First-principles data

* methylated a-SiO₂ slab modeling SiOCH, bearing 2.8 Si-CH₃ groups and 1.4 OH groups per nm², full inhibitor layer of ethanol (bound by EtOH → C2H5O* + H*, opening a bond of the surface), A = 1.45 nm², θ = 3.4 molecules nm⁻²: HSE06-D3(BJ)//r2SCAN+rVV10 (remark: r2SCAN+rVV10 missed its lab check on layers' densities and losses; one patch of a glass that a learned potential made; sensitive to the site; the slab may have a lower form; this layer may not form) average energy change of the reaction per molecule -0.80 eV, ΔE_rxn for re-adsorbing the most weakly bound molecule -0.65 eV